Simulation summary

We ran r2SCAN+rVV10 on the reaction O-H* + Ti(NMe2)4 → O-Ti(NMe2)3* + HNMe2 (first ligand exchange) on AlN(10-10) with Al-OH and N-H surface groups, one on each top Al and N atom (0.93 nm² cell) (remark: other bonds change too) and found that its zero-point energy correction to the reaction energy from the separated reactants to the separated products is 0.02 eV.
We ran r2SCAN+rVV10 on the reaction Zn-O + H2 → Zn-H + H-O of one molecule with one Zn-O bond in amorphous-phase Zn2SiO4 (at one 3.36 Å bond picked for a low transition state, with the attacked Zn bonded to 3 O, and the leaving O to 1 Si and 2 Zn at angles of 65°, 113° and 139° to the bond) (remark: a learned potential made the glass; other bonds change too; reducing the cations instead may be far more favourable; the attacked bond doesn't fully break; counted from a lower form of the glass) and found that its ZPE correction to ΔE_rxn (relative to the separated gas molecule and glass) is 0.20 eV.
When the reaction Si-N + HCl → Si-Cl + H-N of one molecule with one Si-N bond in amorphous-phase Hf2Si2O5N2 (at one 1.7 Å bond picked for a low transition state, with the attacked Si bonded to 3 O and 1 N, and the leaving N to 2 Si and 2 Hf at angles of 88°, 121° and 142° to the bond) is calculated with r2SCAN+rVV10 (remark: a learned potential made the glass; the attacked bond doesn't fully break), the ZPE correction to ΔE_rxn (relative to the separated gas molecule and glass) is 0.13 eV.
When the ligand transfer F* + SiCl4 → Cl* + SiFCl3, which hands Cl to a top Al atom (originally bonded to 5 F; already with 1 Cl in place of as many F) on α-AlF3(01-12) (CN = 5 site) (1.92 nm² cell) is calculated with r2SCAN+rVV10 (remark: other bonds change too; the ligand ends on another atom), the zero-point energy correction to the reaction energy, from separated reactants to separated products is 0.00 eV.
When the reaction Al-O + HCl → Al-Cl + H-O of one molecule with one Al-O bond in amorphous-phase Zr2Al2O7 (at one 1.74 Å bond picked for a low transition state, with the attacked Al bonded to 4 O, and the leaving O to 2 Al and 1 Zr at angles of 115° and 129° to the bond) is calculated with r2SCAN+rVV10 (remark: a learned potential made the glass; other bonds change too; the molecule splits at another bond first; the attacked bond doesn't fully break), the ZPE correction to ΔE_rxn (relative to the separated gas molecule and glass) is 0.17 eV.
When the etch step (*GeF)(*Si)2SiF + F2(g) → (*GeF)(*Si)SiF2 + *SiF (F2 breaking the Si-Si back bond) on Si0.5Ge0.5(100)-(2×1), with one F on each dimer atom (at the Si that starts bonded to F at 1.59, Si at 2.35, Si at 2.35 and Ge at 2.47 Å, whose 2.35 Å bond breaks, 1.22 nm² cell) is calculated with r2SCAN+rVV10 (remark: one random arrangement of the alloy), the ΔE_ZPE for forming the product from the separated reactants is 0.08 eV.
We ran r2SCAN+rVV10 on the reaction SnH3* → SnH2* + H* (decomposition of an adsorbed fragment; the group's H moves to a surface Ge atom that is bonded to its site, and its Sn atom bonds to a surface Ge atom that is bonded to its site) at neighbouring atoms of two dimers in one row (Ge-SnH3 and Ge-H) on otherwise clean Ge(001)-(2×1) surface (2.56 nm² cell) (remark: a state with two lone dangling bonds may have a lower, spin-polarized form) and found that its zero-point energy correction to the reaction energy is 0.02 eV.
We ran r2SCAN+rVV10 on the etch step (*O)SiF3 + HCl(g) + NH3(g) → *OH + NH3(g) + SiClF3(g) (HCl breaking the last Si-O back bond, with NH3 as the proton's relay; once the site has reacted with 2 HF) on single-silanol-terminated (101) surface of α-cristobalite SiO2 with a hydroxyl density of 4.9 nm⁻² (1.63 nm² cell) and found that its zero-point energy correction to the reaction energy from separated reactants to separated products is 0.10 eV.
We ran r2SCAN+rVV10 on the etch step *TaOCl + *Cl → TaOCl2(g) (the Ta is an adatom, and takes Cl from the terrace) on (110) surface of tantalum carrying 0.8 Cl per nm² on the terrace (1.23 nm² cell) (remark: the open-shell product is less sure) and found that its ZPE correction to the reaction energy with products fully separated is -0.03 eV.
We ran r2SCAN+rVV10 on the etch step F2(g) → 2 F (near the surface, with no covalent bond to it), with none of the surface's bonds parted, where those two aren't free atoms, but lie 1.9 Å apart as the molecule's anion (the first reaction of F2 near the C-C dimer bond of (*C)2(*CH)CH) on H-terminated diamond(100)-(2×1) with one H per dimer atom (1.01 nm² cell) (remark: the gas has taken charge in one state, which semilocal DFT tends to put too low) and found that its reaction ZPE change, ΔZPE_rxn (product minus separated reactants) is -0.03 eV.
We ran r2SCAN+rVV10 on the reaction H2O(g) → OH* + H* (dissociative adsorption; OH goes to the Ga atom and H to the N atom) at two top atoms that face each other across a trough (bare Ga and bare N) on clean GaN(10-10) surface (1.32 nm² cell) and found that its difference in zero-point energy between the product and the separated reactants (product minus reactants) is 0.09 eV.
We ran r2SCAN+rVV10 on the reaction H2Se(g) → SeH* + H* (dissociative adsorption) at facing atoms of two dimer rows (bare Si and bare Si) on clean Si(001)-2×1 (2.36 nm² cell) (remark: a state with two lone dangling bonds may have a lower, spin-polarized form) and found that its difference in zero-point energy between the product and the separated reactants (product minus reactants) is 0.08 eV.